First-principles data

V₂Nb₃HfN₆ in #156; PET-OMAD-S (machine-learned potential) (remark: without LO-TO splitting); highest optical phonon frequency at Γ: 683 cm^-1